1. monolayer MoS2 capped with amorphous SiO2, Mo atom (bonded to 5 S at 2.35 to 2.39 Å; 2.4 Å from the defect's centre; 3.0 Å into the monolayer MoS2 from the other interface) at an S vacancy (charge -1; spin moment 1 μB; 1.5 Å into the monolayer MoS2 from the interface) in a stack: HSE06 ΔSCF on HSE06+D3(BJ) geometries (remark: atoms' shifts narrowly missed their lab check; one small model of the interface; the mean of any spin-split line; includes a wider rearrangement of the stack; atoms move off their sites) change in the same atom's Mo 3d binding energy on introducing the defect -0.79 eV
2. molybdenite (MoS2) in No. 194, H-vacancy pair (H_i–V_Mo), 2H polytype, at the measured lattice, charge -3, atom: Mo with 6 S at 2.35 to 2.41 Å, 3.2 Å from the defect: PBEsol ΔSCF on r2SCAN geometries (remark: such values missed their lab check, which had only other elements; an unsure alignment) Mo 3d BE shift vs. pristine crystal -1.39 eV